Computed values

| compound | space group | system | theory | remark | onsite force constant Φ_ii of the copper atom along any direction [eV/Å²] |
|---|---|---|---|---|---|
| zinc-blende BP | F-43m | Cu on B's site, charge -2 | HSE06 | from a small supercell, whose images affect the defect strongly | 15.9 |